| Compound | Space group | Functional | Result |
|---|---|---|---|
| As3F20Fe2H3O2 | C2/m | r2SCAN+U+rVV10 | mass per unit volume 3.12 g/cm^3; E_hull (compound itself excluded from the hull) 51 meV/atom |
| CoNi2S6 | P-3 | DFT (r2SCAN) | mass per unit volume 4.55 g/cm^3; E_hull (compound itself excluded from the hull) 7 meV/atom; atomization energy per atom 3.96 eV atom⁻¹; N(E_F) 0.12 per eV per atom |